{"formula": "underdense amorphous InGaZnO₄ of density 4.75 g/cm³", "case": "O atom (neighbours Ga at 1.94 Å (which has 4 O), Zn at 2.00 Å (4 O), In at 2.17 Å (5 O), In at 2.25 Å (5 O); 1.8 Å from the defect) at an O vacancy (charge +2; the missing O was bonded to 2 In and 1 Ga; nearest metals Ga at 1.7 Å, In at 2.5 Å, In at 2.7 Å, Zn at 3.1 Å and In at 3.4 Å)", "xc": "LAK on r²SCAN geometries", "remark": "such values missed their lab check; a learned potential made the glass", "quadrupole coupling C_Q of ¹⁷O [MHz]": -2.10, "field-gradient asymmetry η": 0.23}